Calculations on C in place of O with additional H near the interface of amorphous SiO₂ atop amorphous InGaZnO₄ in model 2 (within non-crystalline InGaZnO₄, 1.9 Å from interface no. 1) with r2SCAN (remark: one site in one model; a metastable level in HSE06; the glass itself may hold the carrier; the same calculation in HSE06 missed its lab check) yield an Et − Ev (+2/+1), a-InGaZnO₄ of 0.71 eV.